Calculated properties

Tl3SeBr [C2/m]
functional: r²SCAN with spin–orbit coupling
r2SCAN gap with the coupling: 0.50 eV

hexagonal Ir₃YB₄ [#176]
functional: r2SCAN
formation energy: -0.6 eV/atom

orthorhombic PdMgCuO₄ [#74]
functional: HSE06
computed band gap: 2.2 eV

orthorhombic PdLa₂Sr [#63]
functional: r2SCAN
log moment slope with log volume: 1.53
hydrostatic bulk modulus: 22.7 GPa

monoclinic Mn₂LiNa₃O₆ [#12]
functional: r²SCAN+U
bulk modulus: 121 GPa

hexagonal BiAuBa [#194]
functional: r²SCAN+rVV10
quadrupole coupling size (Bi): 646 MHz
highest NQR line (Bi): 108 MHz

FrGdMnSe3 [Cmcm]
functional: r²SCAN+rVV10
electron mass (along c): 2.0 m_e
electron mass (along a): 2.8 m_e
electron mass (along b): 28 m_e

AgBi2TeO8 [C2/m]
functional: r2SCAN
width of hyperbolic range: 0.00 eV
mean interband ε2 from 800 to 2500 nm: 9.8

Rb2LiU2S6 [C2/m]
functional: r²SCAN+rVV10
magnetic moment: 0.3 μB/atom

tetragonal LaBaGe [#129]
functional: r2SCAN
states at the Fermi level: 0.38 per eV per atom

orthorhombic ZrNiBaS₃ [#63]
functional: r2SCAN
electrons per atom (filled shells, Ba 5p): 6.0
band centre from the Fermi level (filled shells, Ba 5p): -13.88 eV
electrons per atom (filled shells, Ni 3d): 8.9
band centre from the Fermi level (filled shells, Ni 3d): -1.63 eV
electrons per atom (filled shells, Zr 4d): 2.9
electrons per atom (filled shells, S 3p): 4.9

Ca2CuIrO6 [P21/c]
functional: r2SCAN
log moment slope with log volume: 0.13
hydrostatic bulk modulus: 140 GPa

hexagonal TiNi₂Si [#194]
functional: r2SCAN
absorption of a small sphere in water (400 to 700 nm): 8.7 μm²/μm³
absorption of a small sphere in water (700 to 1350 nm): 4.4 μm²/μm³

monoclinic IrInSe₃ [#12]
functional: r²SCAN+rVV10 shifted to the HSE06 gap
refractive index at long wavelengths: 3.67
electronic permittivity: 13.5
refractive index at 589 nm: 3.96
birefringence at long wavelengths: 0.532
birefringence at 589 nm: 1.686
onset of direct absorption at 1 per μm: 1.16 eV

rhombohedral Al₇Cu₂Y₃ [#166]
functional: r2SCAN
nearest neighbours (Cu–Al): 2.51 Å
nearest neighbours (Al–Al): 2.69 Å
nearest neighbours (Y–Cu): 3.16 Å
nearest neighbours (Y–Al): 3.18 Å

tetragonal LaSr₈ [#139]
functional: r2SCAN
mean Bader charge (Sr): 0.34 e
mean Bader charge (La): -2.72 e

Sr3Ca2Al9 [R-3m]
functional: r2SCAN
mean Bader charge (Sr): 1.24 e
mean Bader charge (Ca): 1.29 e
mean Bader charge (Al): -0.70 e

monoclinic La₂TeO₅ [#14]
functional: r2SCAN
volume: 16 Å³/atom

monoclinic PaEuI₆ [#15]
functional: r²SCAN+rVV10
energy above hull: 0.0 meV/atom
cohesive energy: 3.66 eV/atom
density: 5.22 g/cm³
formation energy with spin-orbit coupling: -1.398 eV/atom

orthorhombic PbCs₅S₄ [#59]
functional: r²SCAN+rVV10
mean Bader charge (Cs): 0.78 e
mean Bader charge (Pb): 1.00 e
mean Bader charge (S): -1.22 e

rhombohedral ZrTe₂ [#166]
functional: r²SCAN+rVV10
unscreened plasma energy of free electrons: 1.84 eV
least unscreened plasma energy over polarisations: 0.78 eV
lowest plasmon: 0.48 eV
width of clear window above plasmon: 0.24 eV
plasmonic quality −ε1/ε2 at 633 nm: 0.15
sunlight absorbed by an opaque piece: 59 %

orthorhombic IrSc₂Y [#63]
functional: r2SCAN
volume: 23 Å³/atom

La4Ge2C [Cmce]
functional: r2SCAN
interband ε2 (3 eV): 13
interband ε2 (5 eV): 8.0

cubic ZnCuZrSc [#216]
functional: r2SCAN
mean Bader charge (Sc): 1.47 e
mean Bader charge (Zr): 1.13 e
mean Bader charge (Cu): -1.35 e
mean Bader charge (Zn): -1.25 e

orthorhombic Ga₂PtSc₆ [#71]
functional: r2SCAN
net spin moment (with spin-orbit coupling): 0.51 μB per formula unit

monoclinic VCeBr₆ [#12]
functional: r²SCAN+U+rVV10
formation energy: -1.5 eV/atom

monoclinic CaAtBr [#12]
functional: r²SCAN+rVV10
electron mass within layers: 0.69 m_e
electron density of states mass: 1.8 m_e
effective density of conduction states at 300 K: 5.8e+19 per cm³
distance to the next conduction band: 0.00 eV
hole mass: 1.1 m_e
hole mass within layers: 0.79 m_e

tetragonal FeNi₄S₄ [#121]
functional: r2SCAN
mean Bader charge (Ni): 0.52 e
mean Bader charge (Fe): 0.84 e
mean Bader charge (S): -0.73 e

tetragonal Ga₂In₂Sr [#139]
functional: r2SCAN
resistivity times mean free path along worst axis: 34.6 ×10⁻¹⁶ Ω m²

tetragonal CuLa₅S₈ [#82]
functional: r2SCAN
electrons per atom (filled shells, La 5d): 1.8
electrons per atom (filled shells, La 4f): 0.2
band centre from the valence band top (filled shells, La 4f): -2.23 eV
electrons per atom (filled shells, Cu 3d): 9.9
band centre from the valence band top (filled shells, Cu 3d): -0.90 eV
electrons per atom (filled shells, S 3p): 4.7

orthorhombic CuIr₂Ti₃ [#65]
functional: r2SCAN
mean Bader charge (Ti): 1.48 e
mean Bader charge (Ir): -1.78 e
mean Bader charge (Cu): -0.87 e

monoclinic RhFe₄ [#12]
functional: r2SCAN
unscreened plasma energy of free electrons: 5.76 eV
least unscreened plasma energy over polarisations: 5.67 eV
lowest plasmon: 8.85 eV
plasmonic quality −ε1/ε2 at 633 nm: 0.22
sunlight absorbed by an opaque piece: 36 %
daylight through a 10 nm film: 23 %